rVV10 predicts that a two-dimensional (2D) nanosheet of trigonal CoMn2O6 (P-31m) (1 layer thick) has a density of states within about 0.2 eV of the Fermi level of 0.599 states/eV per atom, a spin polarisation near the Fermi level of 2.79 % and a largest spin moment on one atom of 2.554 μB.
PBEsol+U gives Cs2NaErCl6 (Fm-3m) a largest spin moment on one atom of 2.939 μB.
PET-MAD-S 1.6 (machine-learned potential) predicts that cubic Be3MgPo4 (P-43m) has a volume of 28 Å³/atom.
PBEsol predicts that a neutral Rh_Bi center in rhombohedral BiRhS2 (R-3m) (periodic cell with 28 atoms) has a density of states within about 0.4 eV of the Fermi level of 0.289 states/eV per atom.